DFT results

GFN1-xTB (tight binding) run on AsGa2InP2 (I-4m2) finished: Voigt–Reuss–Hill shear modulus = 32.88 GPa, E_Hill = 85.23 GPa, elastic tensor component C11 = 118.6 GPa, elastic tensor component C12 = 34.72 GPa, elastic tensor component C13 = 55.24 GPa, elastic tensor component C33 = 99.04 GPa